DFT results

Task: estimate the DFT-PBEsol result for the (100) facet of Ta₂NbGa₂ (P4/mbm) (10.3-Å-thick slab).
Answer: vacuum work function 4.48 eV